[r2SCAN] As3KNi4 [P4/mmm]: ΔE_f = -0.4 eV per atom
[r2SCAN+U] F5FeRb [P4/m]: ΔE_f = -2.5 eV per atom
[r2SCAN] MnRu4SnV2 [P4/mmm]: ΔE_f = -0.3 eV per atom
[r2SCAN] lithium tungstate [I-4]: ΔE_f = -2.4 eV per atom [observed: Li2WO4 (hexagonal, R-3): formation enthalpy = -1603.7 kJ/mol (298 K)]
[r2SCAN] CuLa2Se4Tl [Cmcm]: ΔE_f = -1.6 eV per atom
[r2SCAN+U] Fe5O8 [P-1]: ΔE_f = -1.6 eV per atom
[HSE06+D3] Bi2ClLaO4 [P4/mmm]: ΔE_f = -2.1 eV per atom
[HSEsol] Li6S2Te [I4/mmm]: ΔE_f = -1.3 eV per atom
[r2SCAN] Co17Fe9Si6 [Fm-3m]: ΔE_f = -0.3 eV per atom
[r2SCAN] CuS3ScSr [Cmcm]: ΔE_f = -1.9 eV per atom
[r2SCAN] AlO4RbSi [P63]: ΔE_f = -3.0 eV per atom
[r2SCAN] wolframite-type MnMoO4 [P2/c]: ΔE_f = -2.2 eV per atom [observed: MnMoO4 (C2/m): formation enthalpy = -284.8 kcal/mol (298 K, solution calorimetry)]